Computed values

## monoclinic Al3LaO6 (#15)
HSE06 hybrid DFT results
lattice constant a: 10.82 Å
lattice constant b: 8.894 Å
lattice constant c: 6.216 Å
density: 4.012 g/cm³
mean distance to the nearest neighbour: 1.804 Å
β of the conventional cell: 119.1 °

## BaPt3 (R-3m), (10-10) surface, 7.9 Å film
DFT (PBEsol) results
calculated band gap: 0.0 eV

## Rb2HgO2 (I4/mmm), (110) surface, 5.8 Å film
DFT (PBEsol) results
surface energy: 0.2 J/m²

## orthorhombic TiMo5Nb6 (#71)
DFT (PBEsol) results
density of states within about 0.4 eV of the Fermi level: 0.890 states/eV per atom

## (100) tetragonal TlAgI2 surface (#140), 8.2 Å thin film
r2SCAN+SOC results
electron affinity: 4.3 eV

## monoclinic Cd5S2SeTe2 (#8)
r2SCAN meta-GGA results
remark: doubtful
hole mass (harmonic mean over directions): 0.259 m_e

## A15 SnV3, Ti substitutional on vanadium, substituted fraction x = 1/24
DFT (PBEsol) results
substitution energy: -0.1 eV

## tetragonal Bi4PdRh (#123), Cd substitutional on Bi, substituted fraction x = 1/16
HSE06 hybrid DFT results
substitution energy: 0.3 eV

## orthorhombic FeSO4 (#31), neutral O monovacancy (site 2 of 3), 24 atoms per supercell
PBEsol+DMFT results
remark: not the ground state
largest lasting moment of a d shell in the paramagnet: 3.888 μB
largest instantaneous moment of a d shell: 3.903 μB

## cubic TiSrO3, Gd substitutional on Sr, substituted fraction x = 1/8
SevenNet-0+D3(BJ) (machine-learned potential) results
remark: doubtful: the cell's symmetry or starting geometry may have kept it from a lower structure
substitution energy: -0.4 eV

## (10-10) hexagonal Al3Ga2CuY3 surface (#189), 17.9 Å thin film
HSE06 hybrid DFT results
density of states within about 0.2 eV of the Fermi level: 0.320 states/eV per atom

## orthorhombic Co6Fe5Mn (#71), neutral B interstitial, 24 atoms per supercell
HSEsol results
density of states within about 0.4 eV of the Fermi level: 0.151 states/eV per atom
spin polarisation near the Fermi level: 49.41 %
net spin moment of the cell: 58.83 μB
largest spin moment on one atom: 3.448 μB

## (100) monoclinic Rb2Cs3I5 surface (#12), 15.3 Å thin film
DFT-LDA results
ionization potential: 5.0 eV

## hexagonal BiTiSe2 (#187)
HSE06 hybrid DFT results
density of states within about 0.2 eV of the Fermi level: 0.207 states/eV per atom
largest spin moment on one atom: 0.759 μB

## TlGaO2 (Ima2), neutral Ga interstitial, 32-atom cell, from the pure elements
SOGGA results
remark: doubtful: it includes the strain energy of another functional's geometry
formation energy: 2.3 eV

## (001) monoclinic GaScO3 surface (#15), 10.6 Å thin film
HSE06 hybrid DFT results
surface energy: 1.4 J/m²